BaCa2O3 (Immm)
functional: MACE-MPA-0 (machine-learned potential)
VRH shear modulus G: 40.01 GPa
E_VRH: 102.6 GPa
Poisson's ratio (Voigt–Reuss–Hill average): 0.282
longitudinal sound speed in the polycrystalline material: 5.604 km s⁻¹
transverse wave speed cT in a polycrystalline solid: 3.085 km s⁻¹
Debye temperature from elastic constants: 394.5 K

Zn4SSe3 (P-43m), pressure: 4 GPa
functional: PBEsol
volume: 20 Å^3/atom

CaCuGa2Si (Imm2)
functional: PBEsol
volume: 17 Å^3/atom

Ta10NiIr (P-1)
functional: PET-OMat-S (machine-learned potential)
bulk modulus: 207 GPa

GaAl2B2N5 (Imm2)
functional: BEEF-vdW
computed band gap: 2.9 eV

LiYRhSb (F-43m)
functional: PET-MAD-S 1.6 (machine-learned potential)
E_form: -0.9 eV per atom

InAlBSb3 (P3m1)
functional: MACE-MPA-0 (machine-learned potential)
VRH shear modulus G: 20.14 GPa
E_VRH: 53.70 GPa
C11: 74.99 GPa
C12: 36.74 GPa
C13: 38.60 GPa
C33: 113.0 GPa

BaSrBi10 (C2/m), +6.75% shear strain between [010] and [100]
functional: HSE06
computed band gap: 0.0 eV

RbAlO2 (I-42d)
functional: MACE-MPA-0 (machine-learned potential)
C44: 26.90 GPa
Poisson's ratio (Voigt–Reuss–Hill average): 0.311
longitudinal sound speed in the polycrystalline material: 5.428 km s⁻¹
transverse wave speed cT in a polycrystalline solid: 2.844 km s⁻¹
Debye temperature from elastic constants: 374.9 K

Rb2NiBr5 (I4mm)
functional: PBE0
remark: doubtful: the step to a band edge, which was taken from another method's bands, may not hold here
computed band gap: 1.7 eV

CdLaYAl (F-43m), using the MgLaYAl cell parameters
functional: r2SCAN-L
electronic density of states near the Fermi level (within about 0.2 eV): 0.756 states/eV per atom
mean magnitude of the group velocity on the Fermi surface: 3.119 10⁵ m/s

MgNi3Ag2 (P-3m1)
functional: EAM (force field)
frequency of the lowest Γ-point optical mode (negative values denote imaginary frequencies): 49.46 cm^-1

Co2FeZn (P4/mmm)
functional: TM
E_form: 0.0 eV per atom

Ti5In (P-62m), biaxial ε∥ = +0.5%, (0001) plane
functional: LDA
electronic density of states near the Fermi level (within about 0.2 eV): 1.001 states/eV per atom

Ni3Al (Fm-3m)
functional: SevenNet-l3i5 (machine-learned potential)
volume: 11 Å^3/atom

MgAg2SnSe4 (I-42m)
functional: MACE-MPA-0 (machine-learned potential)
remark: without LO-TO splitting
highest phonon wavenumber at q = 0 (without LO–TO splitting): 243 cm^-1

Lu2NBi (P4/nmm), using the La2NBi cell parameters
functional: r2SCAN+SOC
electronic density of states near the Fermi level (within about 0.2 eV): 0.071 states/eV per atom

Ca4BiTeSBr (I-4m2)
functional: BEEF-vdW
E_form: -1.6 eV per atom

Ti2Nb2C3N (Cmmm)
functional: HSE12s
electronic density of states near the Fermi level (within about 0.2 eV): 0.258 states/eV per atom

Ru2GeZn (P4/mmm)
functional: optB86b-vdW
volume: 14 Å^3/atom

Zr3GeO8 (I-42m), biaxial ε∥ = +2%, (110) plane
functional: PET-MAD-S 1.6 (machine-learned potential)
energy relative to the unstrained structure: 9.778 meV atom⁻¹
average in-plane stress (tensile positive): 6.704 GPa

chalcopyrite MgGeAs2, pressure: 2 GPa
functional: GW (G₀W₀@HSE06)
computed band gap: 2.0 eV

SnTe (Pnma)
functional: HSE06
computed band gap: 0.7 eV
observed: SnTe (Fm-3m): band gap = 0.3 eV (0 K)

HfZr3O8 (I-42m)
functional: PBEsol
frequency of the lowest Γ-point optical mode (negative values denote imaginary frequencies): 83.97 cm^-1
lattice thermal conductivity at 300 K, averaged over x, y and z: 3.742 W/(m K)
κL (⊥ c, 300 K): 4.028 W/(m K)
c-axis lattice thermal conductivity at 300 K: 3.171 W/(m K)
average lattice thermal conductivity of the isotopically pure crystal at 300 K: 3.748 W/(m K)